compound & symmetry & functional & result \\
\hline
CuBaLiF$_{6}$ & #149 & DFT (r2SCAN) & computed min. direct gap 2.21 eV \\
Re$_{2}$CoSr$_{4}$O$_{12}$ & #166 & hybrid DFT (HSE06) & computed min. direct gap 2.15 eV; computed band gap with SOC 2.05 eV \\